{"compound": "Ti2WAl2", "space_group": "C2/m, #12", "system": "+2.4% (001) biaxial strain", "method": "r2SCAN", "density of states within about 0.2 eV of the Fermi energy [states/eV per atom]": 0.730, "E(ε) − E(0) [meV/atom]": 17.09, "avg. in-plane stress (+ = tension) [GPa]": 6.758}
{"compound": "ZrNi2In5", "space_group": "I4/mmm, #139", "method": "HSE06", "density of states within about 0.2 eV of the Fermi energy [states/eV per atom]": 0.275}
{"compound": "W2GaC", "space_group": "P63/mmc, #194", "system": "constrained to the Cr2GaC lattice", "method": "r2SCAN", "density of states within about 0.2 eV of the Fermi energy [states/eV per atom]": 0.438, "elastic stiffness constant C11 [GPa]": 525.5, "elastic stiffness constant C12 [GPa]": 385.8, "elastic stiffness constant C13 [GPa]": 572.9, "elastic stiffness constant C33 [GPa]": 655.4, "elastic stiffness constant C44 [GPa]": 316.7}
{"compound": "Co2AlSi2", "space_group": "P-3m1, #164", "system": "(0001) biaxial strain, ε∥ = -3%, ε⊥ = 0", "method": "HSE06", "density of states within about 0.2 eV of the Fermi energy [states/eV per atom]": 0.188}
{"compound": "Hf2VIn", "space_group": "P4/mmm, #123", "system": "+0.5% (001) biaxial strain", "method": "r2SCAN+rVV10", "density of states within about 0.2 eV of the Fermi energy [states/eV per atom]": 0.987, "average vF [10⁵ m/s]": 2.975, "E(ε) − E(0) [meV/atom]": 0.428, "avg. in-plane stress (+ = tension) [GPa]": 0.700}
{"compound": "Pd6PTe2", "space_group": "I4mm, #107", "method": "HSE12", "density of states within about 0.2 eV of the Fermi energy [states/eV per atom]": 0.316}
{"compound": "Ti3Pb", "space_group": "Pm-3m, #221", "method": "r2SCAN+rVV10", "density of states within about 0.2 eV of the Fermi energy [states/eV per atom]": 1.331, "average vF [10⁵ m/s]": 1.888}
{"compound": "MoRu", "space_group": "Pm-3m, #221", "method": "HSE06", "density of states within about 0.2 eV of the Fermi energy [states/eV per atom]": 0.817, "spin polarization ratio near the Fermi energy [%]": 40.44, "largest atomic spin magnetic moment [μB]": 0.810}
{"compound": "UIr3B2", "space_group": "P6/mmm", "system": "+0.5% uniaxial strain along [0001]", "method": "PBEsol", "density of states within about 0.2 eV of the Fermi energy [states/eV per atom]": 1.155, "spin polarization ratio near the Fermi energy [%]": 75.08, "largest atomic spin magnetic moment [μB]": 1.800, "E(ε) − E(0) [meV/atom]": 0.180, "stress along the uniaxial loading direction (positive for tension) [GPa]": 1.061}
{"compound": "Nb3Ir", "space_group": "Pm-3n, #223", "system": "-1.2% (111) biaxial strain", "method": "HSE06", "density of states within about 0.2 eV of the Fermi energy [states/eV per atom]": 0.283}
{"compound": "ScMnPd4", "space_group": "F-43m, #216", "method": "r2SCAN+rVV10", "density of states within about 0.2 eV of the Fermi energy [states/eV per atom]": 0.488, "spin polarization ratio near the Fermi energy [%]": -19.78, "largest atomic spin magnetic moment [μB]": 4.374}
{"compound": "Ta6FeBi2", "space_group": "P-62m", "method": "LDA", "density of states within about 0.2 eV of the Fermi energy [states/eV per atom]": 0.686}
{"compound": "Ag7Cd", "space_group": "Fm-3m, #225", "system": "constrained to the Ag7In lattice", "method": "PBEsol", "density of states within about 0.2 eV of the Fermi energy [states/eV per atom]": 0.283}
{"compound": "PuSe2", "space_group": "P4/nmm, #129", "method": "LDA", "density of states within about 0.2 eV of the Fermi energy [states/eV per atom]": 2.278, "spin polarization ratio near the Fermi energy [%]": 93.12, "largest atomic spin magnetic moment [μB]": 4.832}
{"compound": "Ta2Ge3", "space_group": "C2/m, #12", "method": "PBEsol", "density of states within about 0.2 eV of the Fermi energy [states/eV per atom]": 0.304}
{"compound": "Ta4MoSi3", "space_group": "Cmmm", "system": "at 2 GPa", "method": "r2SCAN-L", "density of states within about 0.2 eV of the Fermi energy [states/eV per atom]": 0.563}
{"compound": "LaPtAl", "space_group": "C2/m, #12", "method": "PBEsol", "density of states within about 0.2 eV of the Fermi energy [states/eV per atom]": 0.561, "G_VRH [GPa]": 34.60, "modulus of elasticity (Hill average) [GPa]": 90.83, "ν (Hill average)": 0.313, "longitudinal wave velocity of the polycrystalline aggregate [km s⁻¹]": 3.788, "polycrystalline transverse sound velocity [km s⁻¹]": 1.977}
{"compound": "Y4Zn2Al", "space_group": "R-3m, #166", "method": "PBEsol", "density of states within about 0.2 eV of the Fermi energy [states/eV per atom]": 1.104, "G_VRH [GPa]": 24.66, "modulus of elasticity (Hill average) [GPa]": 63.90, "elastic stiffness constant C11 [GPa]": 90.17, "elastic stiffness constant C12 [GPa]": 50.19, "elastic stiffness constant C13 [GPa]": 22.62}
{"compound": "CaPdPO6", "space_group": "P312, #149", "system": "-1.2% (0001) biaxial strain", "method": "PBEsol", "remark": "doubtful: the average over energy may be far from the value at the Fermi level itself, and can even change the other way", "density of states within about 0.2 eV of the Fermi energy [states/eV per atom]": 0.679}
{"compound": "FeSi", "space_group": "Pm-3m", "method": "PBEsol", "density of states within about 0.2 eV of the Fermi energy [states/eV per atom]": 0.352, "average vF [10⁵ m/s]": 1.799}
{"compound": "Re2IrNi3Ga2", "space_group": "P-4m2", "method": "LDA", "density of states within about 0.2 eV of the Fermi energy [states/eV per atom]": 0.950, "G_VRH [GPa]": 69.31, "modulus of elasticity (Hill average) [GPa]": 191.8, "elastic stiffness constant C11 [GPa]": 318.7, "elastic stiffness constant C12 [GPa]": 268.1, "elastic stiffness constant C13 [GPa]": 238.7}
{"compound": "YGa4", "space_group": "P21/m, #11", "method": "PBEsol", "density of states within about 0.2 eV of the Fermi energy [states/eV per atom]": 0.259}
{"compound": "IrPtCu2Al2", "space_group": "Fmm2, #42", "method": "r2SCAN", "density of states within about 0.2 eV of the Fermi energy [states/eV per atom]": 0.474}
{"compound": "TmTlTe2", "space_group": "R-3m", "method": "HSE06", "remark": "not the ground state", "density of states within about 0.2 eV of the Fermi energy [states/eV per atom]": 0.438, "spin polarization ratio near the Fermi energy [%]": -98.79, "largest atomic spin magnetic moment [μB]": 1.975}